DFT results

## amorphous Al₂O₃ with one added Ga atom, total charge +1, sample mean over the set of cells
DFT (r2SCAN) results
remark: a learned potential made the glass
QTAIM charge of Ga at the transition state of migration: 0.68 e
transition-state total magnetic moment for migration: 0 μB
nearest-neighbor distance of Ga at the transition state of migration: 1.83 Å
strain energy of the glass at the transition state of migration: 4.39 eV

## the reaction H2O* → OH* + H* on Ir(111) precovered with 13.6 F per nm², 1.03 nm² cell
RPBE//rev-vdW-DF2 results
remark: any barrier to entering the layer is left out
transition-state energy referenced to the vapour-phase reactant: 0.76 eV

## InGaZnO₄ (amorphous, low density, 5.24 g/cm³), Ga atom (bonded to 4 O; 3.05 Å from the defect) at interstitial H (charge +1; as a hydroxyl; nearest metals In at 2.4 Å, In at 2.6 Å, Ga at 2.9 Å, Ga at 3.0 Å and Zn at 3.2 Å)
LAK on r²SCAN geometries results
remark: such values missed their lab check; a learned potential made the glass
⁷¹Ga QCC (C_Q): 11.7 MHz

## the gas-phase reaction SeMe(OtBu) → SeMe + OtBu
ωB97M-V//PBE0-D3(BJ) results
remark: not checked against measurements
BDE at 298 K: 221.2 kJ mol⁻¹
reaction free energy at 298 K and 1 bar: 171 kJ mol⁻¹
reaction free energy at 500 K and 1 bar: 136 kJ mol⁻¹
reaction free energy at 700 K and 1 bar: 101 kJ mol⁻¹

## CuAu-I ordered InGaAs2 [P-4m2], interstitial As, an ordered alloy, in its lowest form at each charge
DFT (r2SCAN) results
remark: not checked against measurements
defect relaxation volume in charge state +1 at EF = E_VBM: 32.2 Å^3
Ω_rel for q = +1 with EF at the conduction-band minimum: 47.6 Å^3
dΔE_f/dε for (001) in-plane biaxial strain (positive in tension), q = +1, εF = 0 at the VBM: -251 meV/%
min ∂E_form/∂ε for uniaxial stress along tetragonal [100], tension positive, minimum taken over orientations, charge state q = +1, εF = VBM: -139 meV/%
maximum strain derivative of the defect formation energy over orientations, uniaxial tension along [100] of the tetragonal cell, charge state +1, Fermi level at the VBM: -108 meV/%

## C [Fd3̄m], point defect Znᵢ, 1E20 defects/cc, defect charge +2, free-carrier scattering off
PBEsol (partly with r²SCAN force constants) + T-matrix and Boltzmann transport results
remark: the same calculation in r2SCAN missed its lab check on dopants that give free carriers; may not be converged in the phonon mesh; from a small supercell, whose images affect the defect strongly
lattice thermal conductivity κL at 200 K: 371 W m-1 K-1
lattice thermal conductivity κL at 400 K: 296 W m-1 K-1
lattice thermal conductivity κL at 600 K: 288 W m-1 K-1

## H2 adsorbed on Ru(0001) precovered with 1.9 dmpd per nm², 1.59 nm² cell, dmpd: 2,4-dimethylpentadienyl
rev-vdW-DF2 results
remark: this method missed its lab check on clean surfaces; an adsorbed state may be short-lived; it may split as it lands; the clean surface's cell may differ in width
change in adsorption energy relative to the clean surface (positive = weaker binding): 0.30 eV

## an isolated pair of neutral Ag and Hg atoms, lowest electronic state found, head-on collision, by centre-of-mass energy
scalar-relativistic Hartree-Fock results
remark: not checked against measurements
r_min at 1 eV: 2.370 Å
r_min at 3 eV: 2.118 Å
r_min at 10 eV: 1.836 Å
r_min at 30 eV: 1.574 Å
r_min at 100 eV: 1.277 Å
r_min at 300 eV: 1.010 Å

## Si–Si backbond rupture by HF₂⁻ in an aqueous medium at a Si(100) site modeled as Si(OH)F-Si on an edge of a Si10 cage with H termination, associative pathway, 3 additional explicit waters, etchant concentration 1 mol/L
r²SCAN-D4/SMD//B3LYP-D4 results
remark: this method missed its lab check
Gibbs free energy of the product complex relative to the separated reactants at 25 °C: -100.1 kJ mol⁻¹

## the intrinsic stacking fault on (111) in a random fcc Au0.917Pd0.083 alloy, without segregation
DFT (r2SCAN) results
remark: this method missed its lab check
fault energy γ: 48.6 mJ/m²

## Ga₂O₃ (amorphous), Ga atom (bonded to 5 O at 1.87 to 2.13 Å), melt-quench model no. 4, without defects
HSE06 on r²SCAN geometries results
remark: such values missed their lab check; a learned potential made the glass
⁷¹Ga QCC (C_Q): -27.1 MHz

## Ta in place of one Al atom 4.1 Å below the Al/Co-terminated CoAl(110) surface
BEEF-vdW on rescaled rev-vdW-DF2 geometries results
remark: the same calculation in rev-vdW-DF2 missed its lab check on pure metals
substitution energy of Ta for Al relative to bulk Ta and bulk Al: 0.75 eV